Computed values

Calculations on a Mo vacancy near the interface of amorphous HfO2 on monolayer MoS2 (3.0 Å into the monolayer MoS2 from interface 1, at a site bonded to 6 S) with HSE06+D3(BJ) (remark: one site in one model; includes a wider rearrangement of the stack; the carrier is trapped on other atoms nearby; not converged with the cell's size; this method missed its lab check; includes rebonding) yield a Franck–Condon level for the +3 → +2 charge change, measured up from the VBM of monolayer MoS2 of 0.90 eV, a Franck-Condon relaxation energy in charge state +2 after the vertical transition from +3 of 0.14 eV, a Franck–Condon level for the +2 → +3 charge change, measured up from the VBM of monolayer MoS2 of 0.47 eV, a Franck-Condon relaxation energy in charge state +3 after the vertical transition from +2 of 0.29 eV and a ΔQ between the relaxed geometries of charge states +3 and +2 of 2.5 amu^½ Å.